First-principles data

[optB88-vdW] tungsten titanium molybdenum telluride (W2TiMoTe8) (Pmm2), Bi incorporated on the Ti sublattice, 1 in 4 (remark: doubtful: it includes the strain energy of another functional's geometry): substitution energy = 3.5 eV
[MVS] Sn2Ge2S3Se5 (Pm), sheet, 3 layers: calculated band gap = 1.1 eV
[DFT (r2SCAN)] Sr-Rh-Zn compound Sr2RhZn (R3m), (11-20) surface, 8.6 Å film: work function = 2.7 eV
[r²SCAN+rVV10] V-Mn compound V10Mn (C2/m): volume = 13 Å³/atom
[PET-OMat-S (machine-learned potential)] Sc5GeS5(100) surface (C2/m), 11.0 Å film: surface energy = 1.4 J/m2
[BEEF-vdW] La-Rh-Ni-Al compound LaRhNiAl2 (P4/nmm), (100) surface, 6.4 Å film (remark: doubtful: it includes the strain energy of another functional's geometry): surface energy = 1.4 J/m2
[PBEsol+D3] silver zinc chloride (Ag2ZnCl4) (I-4), Se incorporated on the Cl sublattice, 12.5% Se: net spin moment of the cell = 1 μB
[SevenNet-0 (machine-learned potential)] La6GeBi2Te3 (C2/m), neutral Ge-on-Te antisite (site 2 of 2), 36-atom cell, from the pure elements: defect formation energy = 1.6 eV